First-principles data

* cubic carbon [Fd-3m, cubic], C PKA, single 27.1 eV recoil along [-0.04 -0.73 1] in a 184-atom cell at 0 K, 4-fold C coordination, launched 35° from the vector to a bonded neighbour, initial line of flight passing 0.4 Å from the C atom 2.5 Å ahead: r²SCAN molecular dynamics excess potential energy over the defect-free crystal at t = 2.16 fs 4.67 eV, excess potential energy over the defect-free crystal at t = 3.25 fs 9.26 eV, excess potential energy over the defect-free crystal at t = 5.04 fs 12.55 eV, excess potential energy over the defect-free crystal at t = 7.22 fs 13.81 eV, excess potential energy over the defect-free crystal at t = 10.78 fs 20.07 eV, excess potential energy over the defect-free crystal at t = 15.83 fs 23.24 eV
* amorphous SiO2 surface with an OH density of 4.1 nm⁻², reaction [C5H13O2Si]* + Ru(dmbd)(CO)3 → [C5H13O2Si]Ru(dmbd)(CO)2* + CO (Ru(dmbd)(CO)3 = tricarbonyl(2,3-dimethylbutadiene)ruthenium) at a full inhibitor layer of trimethoxy(propyl)silane (bound by Si(nPr)(OMe)3 + H* → SiC5H13O2* + CH4O; 2.8 per nm²), slab cell with a surface area of 1.45 nm²: rev-vdW-DF2//r²SCAN+rVV10 (remark: not checked against measurements; one patch of a glass that a learned potential made; the slab has a lower form) apparent activation energy relative to the separated reactants 1.49 eV, activation energy Ea referenced to the adsorbed state 2.04 eV, reaction energy before product desorption, relative to the separated reactants 1.45 eV, reaction energy including product desorption, relative to the separated reactants 1.54 eV
* gas-phase reaction Hf(N(CH3)2)4 → HfH(N(CH3)2)3 + CH3NCH2: r²SCAN-D4//PBE0-D3(BJ) (remark: the same calculation in ωB97M-V missed its lab check on main-group barriers; the saddle lies below the separated products) ΔH‡_298 (single step) 171.0 kJ mol⁻¹
* second transition state in the aqueous oxidation of the Si-Si bond of SiH(OSiH3)(SiH3)-SiH3 (a cluster model of silicon's native oxide) by HO2⁻, 3 further explicit waters, etchant at 1 mol/L, multistep oxidation; at this point: Si-O forms, Si-Si breaks, O-O breaks and H transfer: B3LYP-D4/C-PCM r(Si–Si_leaving) 2.482 Å, magnitude of the imaginary wavenumber 301 cm-1